Ti2NiOsSb2 (space group I-42d, tetragonal) by r2SCAN meta-GGA -> ab-plane hole mass 0.98 m0, m_h* (∥ c) 0.75 m0
Rb3GaO3 (space group C2/m) by r2SCAN meta-GGA -> effective mass of holes at 13° to the bc-plane normal 9.8 m0, hole effective mass at 13° from the c axis 20 m0, m_h* along b 36 m0